Calculated properties

formula	symmetry	case	theory	remark	result	expt.
FeBi₂F₈ (110) surface	C2/m, monoclinic	11.5 Å film	BEEF-vdW	-	ionization energy 4.73 eV	-
Ca₃AuAl₃Ge₂	P31m, trigonal	Pb incorporated on the Al sublattice (Pb_Al), 1 in 9	r2SCAN	-	near-Fermi-level density of states (DOS, window half-width ≈ 0.4 eV) 0.210 states/eV per atom	-
Mg2GeO4	Fddd	(001) surface, 8.1 Å film	HSE06	-	calculated min. direct gap 4.568 eV	Mg2GeO4 (spinel, Fd-3m): optical gap 5.1 eV (film, spectroscopic ellipsometry)
ordered AlAs₀.₆Sb₀.₄	R3m, rhombohedral	neutral As antisite on the Al site (As_Al) (site 5 of 5), 40-atom cell, from the pure elements	optB86b-vdW	doubtful: it includes the strain energy of another functional's geometry	energy of formation 1.94 eV	-
Sc₃RhCo₂ (101) surface	P4/mmm, tetragonal	8.9 Å film	r2SCAN	doubtful	near-Fermi-level density of states (DOS, window half-width ≈ 0.2 eV) 0.422 states/eV per atom; spin polarization near the Fermi level 24.42 %	-
CsCl-type YAl	-	neutral Al vacancy (V_Al), 32-atom cell, Al-rich	vdW-DF2	-	energy of formation 0.99 eV	-
Sr₃Al₂Ge₂ (010) surface	Immm, orthorhombic	4.8 Å film	r2SCAN	-	near-Fermi-level density of states (DOS, window half-width ≈ 0.2 eV) 0.906 states/eV per atom	-
RhAl₃	P6₃/mmc, hexagonal	-	rev-vdW-DF2	doubtful: it includes the strain energy of another functional's geometry	enthalpy of formation -0.62 eV/atom	-
ordered LaAl₀.₅Ga₀.₅	Cmcm, orthorhombic	-	r2SCAN	-	near-Fermi-level density of states (DOS, window half-width ≈ 0.4 eV) 0.576 states/eV per atom; GH 36.83 GPa; VRH-averaged elastic modulus E 91.13 GPa; formation energy referenced to the Cmcm phases of LaAl and LaGa -32.15 meV atom⁻¹; Poisson's ratio (Voigt–Reuss–Hill average) 0.237; longitudinal wave speed cL in a polycrystal 4.214 km/s	-
Li₂HCl (11-20) surface	R-3m, rhombohedral	5.0 Å film	r2SCAN+D3(BJ)	-	ionization energy 5.33 eV	-
ordered Ga₀.₄Al₀.₆ (10-11) surface	R-3m, rhombohedral	5.0 Å film	r2SCAN	-	E_surf 0.64 J m⁻²	-
Li₂HOCl	P4mm, tetragonal	neutral Cl vacancy (V_Cl), 40-atom cell	mTASK	-	total spin moment per cell 1 Bohr magnetons; largest local magnetic moment (spin contribution) 0.006 Bohr magnetons	-